Calculated properties

| compound | symmetry | system | functional | remark | result |
|---|---|---|---|---|---|
| HfSnSi2O8 | I-4m2 | - | LAK | - | harmonic mean of the directional hole effective masses 2.240 m0 |
| Al4CO4 | Cmc21 | +1% biaxial strain in the (001) plane | LAK | doubtful | harmonic mean of the directional hole effective masses 5.718 m0 |
| Al2Mg2Se5 | P-3m1 | at 3 GPa | DFT-LDA | - | harmonic mean of the directional hole effective masses 0.574 m0 |
| CsRb3Pd2H8 | P-4 | at 4 GPa | HLE17 | doubtful | harmonic mean of the directional hole effective masses 8.839 m0 |
| MgO3V | Cmcm | -1% biaxial strain in the (010) plane | LDA+U | - | harmonic mean of the directional hole effective masses 6.456 m0; maximum spin magnetic moment on a single atom 1.048 μB |
| Ba2IKO6 | R-3 | +1.6% uniaxial strain along [11-20] | r2SCAN meta-GGA | doubtful: the cells may differ in a second way, such as a distortion that only some of them made, so their differences needn't come from the stated change | harmonic mean of the directional hole effective masses 2.327 m0; strain energy E_s 0.559 meV per atom; uniaxial stress (+ tensile, − compressive) 1.029 GPa |
| Al4As3In2P3 | P3m1 | +1.5% biaxial strain in the (0001) plane, other dimensions held | optPBE-vdW | - | harmonic mean of the directional hole effective masses 0.243 m0 |
| beta-quartz O2Si | - | +0.8% uniaxial strain along [0001] | GLLB-SC | doubtful | harmonic mean of the directional hole effective masses 3.443 m0 |
| CdS3SeZn3 | Amm2 | - | r2SCAN meta-GGA | - | harmonic mean of the directional hole effective masses 0.403 m0 |
| C10H6As4Te4 | Fmmm | - | r2SCAN+D3(BJ)-ATM | - | harmonic mean of the directional hole effective masses 0.872 m0 |
| Ca2BiTaO6 | Fm-3m | - | vdW-DF-cx | - | harmonic mean of the directional hole effective masses 0.346 m0 |
| KP2Pb2Rb | P3m1 | on the lattice of RbKPb2As2 | r2SCAN+SOC | - | harmonic mean of the directional hole effective masses 0.378 m0 |
| Hf2SnS4Se2 | P3m1 | at 0.5 GPa | OFR2 | - | harmonic mean of the directional hole effective masses 0.332 m0 |
| FMgPSr | P4/nmm | - | LDA (VWN) | doubtful | harmonic mean of the directional hole effective masses 0.574 m0 |
| TeSe3O | P1 | +3% biaxial strain in the (001) plane | GGA-PBEsol | - | harmonic mean of the directional hole effective masses 0.770 m0; strain energy E_s 5.003 meV per atom; mean biaxial stress (tension positive) 1.028 GPa |
| AgCdS4Sb | I-4 | - | DFT-LDA | - | harmonic mean of the directional hole effective masses 0.341 m0 |